RuF5 adsorbed on Al-terminated RuAl(100) precovered with 4.7 C2H5 per nm², 1.07 nm² cell / rev-vdW-DF2 (remark: the layer rearranges into a higher form than its reference, and a lower one may exist; it may split as it lands) / net Bader charge on the adsorbate -2.95 e / work function change on adsorption 1.34 eV / highest harmonic wavenumber of the adsorbate 564 cm-1
interstitial O in non-crystalline In-Ga oxide of metal ratio In:Ga = 3:1 / HSE06 (remark: a learned potential made the glass; not checked against measurements; it may sooner change its charge at some sites; a lower hop is often missed) / standard deviation over sites of the lowest single-hop barrier (charge -2, the spare oxide ion moves on) 0.33 eV